First-principles data

1. tetragonal Sc3InAl2N6 in P4mm, +1.6% biaxial strain in the (001) plane: PBE0 calculated band gap E_g 2.25 eV
2. hexagonal Ir2Si in P63/mmc, on the lattice of Ni2Si: r²SCAN calculated band gap E_g 0.00 eV
3. orthorhombic AlB6N7 in Fmm2, at 2 GPa: PBE+D3(BJ) calculated band gap E_g 2.89 eV
4. ZnSiO3 in C2/m, +3% uniaxial strain along [010]: GGA-PBEsol calculated band gap E_g 2.57 eV